DFT results

At the r²SCAN+rVV10+SOC level, tetragonal CsSn2F5 (I4/mmm, #139) (in the unit cell of CsPb2F5) shows a computed band gap of 3.23 eV.

At the r2SCAN level, monoclinic V3Zn6Al2Ga (C2/m, #12) (at a pressure of 2 GPa) shows a computed band gap of 0.00 eV.

According to HSE06, orthorhombic IrPtAl2 (Cmmm, #65) has a computed band gap of 0.00 eV.

At the EV93 level, rhombohedral Li2CdSnBr6 (R3, #146) shows a computed band gap of 2.76 eV.

According to PBEsol, NaLuO2 (P63/mmc) (+2% uniaxial strain along [1-100], other dimensions held) has a computed band gap of 3.25 eV.

According to HSE12, Ca2LaC2 (R-3m) has a computed band gap of 0.00 eV.

According to HSE06, CoAlCu (I4mm) has a computed band gap of 0.00 eV.

According to AM05, orthorhombic Ti5Ga (Cmmm, #65) has a computed band gap of 0.00 eV.